Computed values

When Ag3Sn in Pm-3m, No. 221 is calculated with PBE (remark: doubtful), the avg. Fermi velocity vF is 10.91 10⁵ m/s.

We ran PBE on Ru6PdNiSi4 in Pm, No. 6 (-2.25% biaxial strain in the (001) plane) and found that its longest Ni bond length in the first coordination shell is 2.844 Å and its out-of-plane strain normal to (001) is 2.654 %.